DFT results

With DFT (r2SCAN), we obtain for F on O's site next to La on Hf's site in monoclinic HfO2 in P21/c (charge 0, on the O site with 3 Hf at 2.04 to 2.14 Å, atom: F with 2 Hf at 2.17 Å, 1 La at 2.46 Å and 6 O at 2.62 to 2.75 Å, part of the defect) a QTAIM atomic charge of F in the ground state of -0.79 e.